Computed values

Q: What does HSE06 on r2SCAN geometries give for an O atom (bonded to 1 In and 2 Ga; 3.29 Å from the defect) at interstitial H (charge +1; as a hydroxyl; nearest metals Zn at 2.2 Å, Ga at 2.4 Å, In at 2.7 Å, Ga at 2.8 Å and In at 2.9 Å) in InGaZnO4 in the amorphous state (remark: such values missed their lab check; a learned potential made the glass)?
A: The ¹⁷O quadrupole coupling C_Q (eQV_zz/h) is 5.67 MHz.